DFT results

## Al6Se5S in P3m1
TASK results
calculated band gap: 2.25 eV

## Sr2CuF6 in Cmce, -1% uniaxial strain parallel to [100]
HSE06 hybrid DFT results
calculated band gap: 5.51 eV

## C18H14O2S2 in P-1, at 2 GPa
HSEsol results
calculated band gap: 1.11 eV

## GaBP2 in R3m
HSE06 hybrid DFT results
calculated band gap: 1.19 eV

## RbCl2 in I4/mmm, +3% biaxial strain in the (110) plane
HSE06 hybrid DFT results
calculated band gap: 4.32 eV

## YMnCuAs2 in I-4m2, keeping the YMnCuP2 lattice
PBEsol+DMFT results
calculated band gap: 0.00 eV

## Sn3SSeTe in C2
HSE06 hybrid DFT results
calculated band gap: 0.00 eV

## InAl3As2P2 in P3m1
OFR2 results
calculated band gap: 1.64 eV

## Sr2FeAsO6 in I4/m, spins alternating (110) planes
r2SCAN meta-GGA results
calculated band gap: 1.45 eV

## Hf3TaSiGe in Ama2
HSE03+SOC results
calculated band gap: 0.00 eV

## Ge2S3H2 in R-3, +0.75% (0001) biaxial strain
HSE06+D3 results
calculated band gap: 3.71 eV

## VFe4AlSi2 in R-3m, R-3m order with 50% unlike pairs
DFT (PBEsol) results
calculated band gap: 0.00 eV